Simulation summary

DFT-PBEsol run on CsFe2SiAs (I4mm, tetragonal) (remark: without LO-TO splitting) finished: highest Γ-point phonon frequency = 359 cm-1
DFT-PBEsol run on CoNiCu (P3m1), Mn substituting for Cu, 25% Mn finished: electronic density of states near the Fermi level (within about 0.4 eV) = 1.083 states/eV per atom, spin polarization around the Fermi energy = -53.72 %, M_tot per cell = 11.93 μ_B, maximum spin magnetic moment on a single atom = 3.176 μ_B
SevenNet-0 (machine-learned potential) run on B2 IrAl (Pm-3m), (110) surface, 4.2 Å film finished: surface energy per unit area = 1.72 J/m^2
r2SCAN+rVV10 run on lead dibromide (PbBr2), freestanding sheet finished: largest normal-mode wavenumber at the simulation cell's Brillouin-zone center = 146.2 cm-1
PBE+D3(BJ) run on In2NAs (P3m1, trigonal), (11-20) facet, slab thickness = 7.7 Å (remark: doubtful: it includes the strain energy of another functional's geometry) finished: surface energy per unit area = 0.43 J/m^2
SCAN run on GaBP2 (P3m1, trigonal), (11-20) facet, slab thickness = 3.5 Å finished: electron affinity = 4.35 eV
SevenNet-0+D3(BJ) (machine-learned potential) run on LiBiO3 (R-3c), (11-20) surface, 10.9 Å film finished: surface energy per unit area = 1.22 J/m^2
PET-OMAD-S (machine-learned potential) run on NbSSe (P-6m2), Ta substituting for Nb (next to 6 S), 1 in 8 (remark: doubtful: it includes the strain energy of another functional's geometry) finished: substitutional energy = 0.02 eV
DFT-r2SCAN run on ordered Ga0.5Al0.5Bi (P3m1, trigonal), (11-20) facet, slab thickness = 11.2 Å finished: surface energy per unit area = 0.38 J/m^2
PBEsol+U run on hexagonal zinc(II) sulfide, Br incorporated on the S sublattice, 25% Br doping, -0.5% biaxial strain in the (0001) plane finished: computed widest DOS gap near the Fermi level EF = 0.929 eV, computed highest occupied to lowest unoccupied eigenvalue gap = 0.000 eV [expt.: undoped ZnS (2H, P63mc): band gap = 3.91 eV (2 K, gap at Gamma)]
optB88-vdW run on ordered GaP0.2As0.8 (R3m, rhombohedral), (11-20) facet, slab thickness = 4.0 Å finished: ionization energy = 5.40 eV
DFT-PBEsol run on tantalum(IV) carbide (TaC), film with its surfaces parallel to the (001) planes, approximately 11 Å thick, with V on the outermost Ta sites finished: electron work function = 4.45 eV
DFT-PBEsol run on Al4PAs2Sb (Pm, monoclinic), Te incorporated on the Sb sublattice, sublattice concentration 1/4 finished: substitutional energy = 0.33 eV
DFT-r2SCAN run on orthorhombic indium(II) sulfide (Pnnm, orthorhombic) finished: enthalpy of formation = -0.70 eV/atom [expt.: formation enthalpy = -140.6 kJ/mol (298 K)]
DFT-r2SCAN run on cubic niobium(IV) carbide, (001) facet, slab thickness = 11.1 Å finished: electron work function = 3.65 eV [expt.: NbC (Fm-3m): work function = 3.8 eV]
r2SCAN+D4 run on Sb4Se3STe2 (Pm, monoclinic) finished: enthalpy of mixing ΔH_mix from the R3m end members Sb2Se2Te and Sb2S2Te = -1.553 meV per atom